First-principles data

r²SCAN run on amorphous In-Zn mixed oxide with a molar In-to-Zn ratio of 1:3, Zn atom (bonded to 4 O; to 5 O without the defect; 3.85 Å from the defect) at an O vacancy (charge +2; the missing O was bonded to 4 Zn; nearest metals Zn at 1.5 Å, Zn at 1.9 Å, Zn at 2.8 Å, Zn at 2.9 Å and Zn at 3.0 Å) (remark: such values missed their lab check; a learned potential made the glass; includes a lasting rearrangement of the glass) finished: ⁶⁷Zn quadrupolar coupling constant C_Q = -22.5 MHz, quadrupolar asymmetry parameter η_Q = 0.52
r²SCAN run on amorphous mixed oxide of indium, gallium and zinc in the atomic proportions 1:3:6, Zn atom (bonded to 4 O; 2.62 Å from the defect) at interstitial H (charge -1; as a hydroxyl; nearest metals Zn at 2.6 Å, Zn at 2.6 Å, Zn at 2.6 Å, Ga at 2.6 Å and Zn at 2.8 Å) (remark: such values missed their lab check; a learned potential made the glass; it may ionize in a larger cell; metals trap two of the electrons, and in HSE06 such forms are almost never as stable as charge +1; includes a lasting rearrangement of the glass) finished: ⁶⁷Zn quadrupolar coupling constant C_Q = -19.1 MHz, quadrupolar asymmetry parameter η_Q = 0.72
r2SCAN with semicore states run on amorphous mixed oxide of indium, gallium and zinc in the atomic proportions 2:1:3, Zn atom (bonded to 4 O at 1.93 to 2.00 Å), pristine, quenched model 6 (remark: such values missed their lab check; a learned potential made the glass) finished: ⁶⁷Zn quadrupolar coupling constant C_Q = -19.8 MHz
LAK on r2SCAN geometries run on amorphous Ga-Zn mixed oxide with a molar Ga-to-Zn ratio of 1:2, Zn atom (bonded to 3 O; to 4 O without the defect; 2.66 Å from the defect) at an O vacancy holding one H (charge +1; as H on metal; the missing O was bonded to 4 Zn; nearest metals Zn at 1.7 Å, Zn at 2.0 Å, Zn at 2.2 Å, Zn at 2.7 Å and Zn at 3.2 Å) (remark: such values missed their lab check; a learned potential made the glass) finished: ⁶⁷Zn quadrupolar coupling constant C_Q = 42.1 MHz
r²SCAN run on amorphous In-Zn mixed oxide with a molar In-to-Zn ratio of 1:2, Zn atom (bonded to 4 O; 2.50 Å from the defect) at interstitial H (charge +1; as a hydroxyl; nearest metals Zn at 2.3 Å, Zn at 2.5 Å, Zn at 2.5 Å, In at 2.6 Å and Zn at 2.7 Å) (remark: such values missed their lab check; a learned potential made the glass) finished: ⁶⁷Zn quadrupolar coupling constant C_Q = 27.3 MHz, quadrupolar asymmetry parameter η_Q = 0.38
LAK on r2SCAN geometries run on amorphous mixed oxide of indium, gallium and zinc in the atomic proportions 1:1:4, Zn atom (bonded to 4 O; 2.86 Å from the defect) at an O vacancy with one H 4.2 Å away (charge -1; as H on metal; the missing O was bonded to 4 Zn; the metals nearest to the vacant site are Zn at 1.5 Å, Zn at 1.7 Å, In at 2.1 Å, Zn at 2.7 Å and Zn at 3.3 Å) (remark: such values missed their lab check; a learned potential made the glass; it may ionize in a larger cell; metals trap two of the electrons, and in HSE06 such forms are almost never as stable as charge +1; the sign means little, as η is near 1) finished: ⁶⁷Zn quadrupolar coupling constant C_Q = 24.3 MHz
HSE06 on r2SCAN geometries run on amorphous In-Zn mixed oxide with a molar In-to-Zn ratio of 2:1, Zn atom (bonded to 5 O; 3.82 Å from the defect) at interstitial H (charge -1; as a hydroxyl; nearest metals In at 2.4 Å, In at 2.5 Å, In at 2.6 Å, Zn at 2.6 Å and In at 2.9 Å) (remark: such values missed their lab check; a learned potential made the glass; the structure isn't a minimum in HSE06; it may ionize in a larger cell; metals trap two of the electrons, and in HSE06 such forms are almost never as stable as charge +1; includes a lasting rearrangement of the glass) finished: ⁶⁷Zn quadrupolar coupling constant C_Q = 27.5 MHz
r2SCAN with semicore states run on amorphous mixed oxide of indium, gallium and zinc in the atomic proportions 5:1:3, Zn atom (bonded to 5 O at 1.98 to 2.15 Å), pristine, quenched model 5 (remark: such values missed their lab check; a learned potential made the glass) finished: ⁶⁷Zn quadrupolar coupling constant C_Q = 22.5 MHz